We ran r2SCAN+rVV10 on Rb2CdF4 in I4/mmm and found that its crystal density is 4.50 g cm⁻³, its formation energy with respect to competing phases is 1 meV atom⁻¹ and its cohesive energy is 3.73 eV per atom.
We ran r2SCAN+rVV10 on Ac2O2(C4O4) in C2/m and found that its crystal density is 5.80 g cm⁻³, its formation energy with respect to competing phases is 300 meV atom⁻¹ and its cohesive energy is 6.60 eV per atom.
When bromine azide in Pmc21 is calculated with r2SCAN+D4, the crystal density is 2.00 g cm⁻³ and the formation energy with respect to competing phases is 852 meV atom⁻¹.
We ran r²SCAN on KHf4CN4 in R-3m and found that its crystal density is 10.39 g cm⁻³, its cohesive energy is 6.89 eV per atom and its DOS at EF is 0.09 per eV per atom.